Computed values

MgZn5S5Te (P3m1), neutral native Zn interstitial (Zn(i)), 48-atom cell, from the pure elements / r²SCAN / formation energy 2.11 eV
CrFe2Ni9 (P4/mmm), Mo atom occupying a Fe lattice site (Mo(Fe)), 1 in 8 / r²SCAN / density of states within about 0.4 eV of the Fermi level 0.791 states/eV per atom / spin polarisation near the Fermi level -1.08 % / net spin moment of the cell 55.3 μB / largest spin moment on one atom 3.264 μB
ordered Sr0.5Ca0.5Si2 (P-3m1), Cd atom occupying a Ca lattice site (Cd(Ca)), 1 in 4 / r²SCAN / density of states within about 0.4 eV of the Fermi level 0.201 states/eV per atom
ScSeCl (Pmmn), ultrathin sheet, 1 layer / DFT-LDA / computed smallest direct gap 1.415 eV
InAl2AsSb2 (Imm2), Si atom occupying an Al lattice site (Si(Al)), 1 in 18 / r²SCAN / lattice constant a 4.356 Å / lattice constant b 12.96 Å / lattice constant c 6.158 Å / mean distance from the doped site to its 4 nearest neighbours 2.589 Å / change in volume per atom 0.196 %
Au4Ag3In2, (001) film, about 8 Å thick (on the ordered crystal's own axes) / SG4 / work function 4.27 eV
ordered PtS1.25Te0.75 (Pm), ultrathin sheet, 2 layers / rVV10 / density of states within about 0.2 eV of the Fermi level 0.204 states/eV per atom
Rb2SrZn2Se2S2 (Cm) / MACE-MPA-0 (machine-learned potential) / bulk modulus 24 GPa
Pd8Ga6SnGe (R3) / MACE-MPA-0 (machine-learned potential) / bulk modulus 109 GPa
Nb5Te4 (I4/m), Al atom occupying a Nb lattice site (Al(Nb)) (7-fold site), 10% Al / r²SCAN+SOC / density of states within about 0.4 eV of the Fermi level 0.418 states/eV per atom
BaSrPtSi(11-20) surface (R3m), 10.7 Å film / HSE / work function 2.58 eV
Ti3Te, (111) film, about 7 Å thick, with Hf for the outermost Ti / GGA-PBEsol / work function 4.11 eV
NbVCo2 (P4/mmm) / GGA-PBEsol / formation energy -0.15 eV per atom
Na3CrO4 (I-42m), (100) surface, 5.0 Å film / GGA-PBEsol / computed band gap 0.00 eV
Cs2MgSnTe4(100) surface (I-42m), 9.0 Å film / HSE / mean distance to the nearest neighbour 3.019 Å / distance between the film's outermost nuclei 7.662 Å / shortest distance between two atoms 2.750 Å
Zr6RuInSi (P-6) / HSE / formation energy -0.51 eV per atom
Zr5Ru(100) surface (C2/m), 15.4 Å film / HSE (remark: doubtful: it includes the strain energy of another functional's geometry) / surface energy 1.61 J/m²
MnAu4Ag (P4/mmm) / HSEsol (remark: not the ground state) / density of states within about 0.2 eV of the Fermi level 0.274 states/eV per atom / spin polarisation near the Fermi level -9.73 % / largest spin moment on one atom 4.495 μB
Mg2GeSi2O8 (C2/m) / GGA-PBEsol / volume 10.5 Å³ per atom
Pt5Ni(10-10) surface (P-62m), 16.3 Å film / HSE (remark: doubtful: the cells may be in different spin or electronic states, so their differences needn't come from the stated change) / net magnetic moment 0.57 μB per atom
Sr3GeO(100) surface (Pnma), 7.1 Å film / r²SCAN+D3(BJ)-ATM / electron affinity 1.77 eV
Sc3RuAg2 (P4/mmm), neutral Ru vacancy, 24-atom cell / WC / density of states within about 0.4 eV of the Fermi level 0.845 states/eV per atom
Si (silicon) (P222_1), As substitutional (As(Si)) (site 7 of 7), 1 in 36 / GAM (remark: doubtful: it includes the strain energy of another functional's geometry) / substitution energy 0.88 eV
ordered Sn0.25Ge0.3125Si0.4375 (P3m1), Pb atom occupying a Si lattice site (Pb(Si)) (site 5 of 7), 1 in 21 / r²SCAN / substitution energy 0.31 eV